With r²SCAN, we obtain for Sr3Ta2O8 [R-3m, No. 166] a formation energy of -3.2 eV/atom.
Calculations on CaLa2Mg2 [Cmcm, No. 63] with r²SCAN yield a formation energy of -0.1 eV/atom.
With r²SCAN, we obtain for UPu2S6 [Immm] a net magnetic moment of 1.1 μB/atom.
With r²SCAN, we obtain for MgNbRhIr [F-43m] a unscreened plasma energy of free electrons of 3.94 eV, a lowest plasmon of 12.93 eV, a sunlight absorbed by an opaque piece of 46 %, a daylight through a 10 nm film of 26 % and a mean interband ε2 from 800 to 2500 nm of 31.
Calculations on TiNb2Mo [Fm-3m] with r²SCAN yield a log moment slope with log volume of 3.72 and a hydrostatic bulk modulus of 172 GPa.
With r²SCAN, we obtain for La5Ir2Pt [Cmcm] a volume of 34 Å³/atom.
With r²SCAN, we obtain for Co4As3S5 [R3, No. 146] a site moments (As) of -0.03 μB.
With r²SCAN, we obtain for Sc5MgGa3 [P63/mcm] an electrons per atom (filled shells, Sc 3d) of 1.9, a band centre from the Fermi level (filled shells, Sc 3d) of -1.46 eV, an electrons per atom (filled shells, Ga 4s) of 1.3, a band centre from the Fermi level (filled shells, Ga 4s) of -6.49 eV, an electrons per atom (filled shells, Ga 4p) of 2.9 and a band centre from the Fermi level (filled shells, Ga 4p) of -2.01 eV.
Calculations on Li4CdO3 [R-3m, No. 166] with r²SCAN yield a field gradient Vzz (Cd) of -2.40 ×10²¹ V/m² and a field gradient's asymmetry (Cd) of 0.00.
Calculations on AgTi3S6 [P-31c, No. 163] with r²SCAN yield a bulk modulus of 53 GPa.
Calculations on CaLa3Cu2 [Pmc2_1, No. 26] with r²SCAN yield an absorption of a small sphere in water (400 to 700 nm) of 24 μm²/μm³ and an absorption of a small sphere in water (700 to 1350 nm) of 4.8 μm²/μm³.
With r²SCAN, we obtain for ScIrPtIn [I-4m2, No. 119] a nearest neighbours (Ir–In) of 2.82 Å, a nearest neighbours (Sc–Ir) of 2.82 Å and a nearest neighbours (Sc–Pt) of 2.82 Å.
Calculations on PtCu5 [C2/m, No. 12] with r²SCAN yield an electrons per atom (filled shells, Pt 5d) of 9.3, a band centre from the Fermi level (filled shells, Pt 5d) of -3.36 eV, an electrons per atom (filled shells, Cu 3d) of 9.8 and a band centre from the Fermi level (filled shells, Cu 3d) of -2.78 eV.
With r2SCAN+rVV10, we obtain for BiSb2Te4 [R-3m, No. 166] a resistivity times mean free path along worst axis of 28.8 ×10⁻¹⁶ Ω m².
Calculations on Zr3InN [C2/m, No. 12] with r²SCAN yield a nearest neighbours (Zr–N) of 2.24 Å and a nearest neighbours (In–In) of 2.96 Å.
With r²SCAN, we obtain for EuMg2Si2 [I4/mmm, No. 139] a nearest neighbours (Si–Si) of 2.39 Å, a nearest neighbours (Mg–Si) of 2.72 Å and a nearest neighbours (Eu–Si) of 3.32 Å.